Formula	Space group	System	Method	Shortest Ag–N separation, defect charge +3 [Å]	Shortest Ag–N separation, defect charge +2 [Å]	Shortest Ag–N separation, defect charge +1 [Å]	Shortest Ag–N separation, defect charge -1 [Å]	Shortest Ag–N separation, defect charge -2 [Å]
Al₇N₈Sc	Cm, no. 8	Ag interstitial, ordered alloy	DD-RSH-CAM	2.05	1.99	2.05	2.13	2.18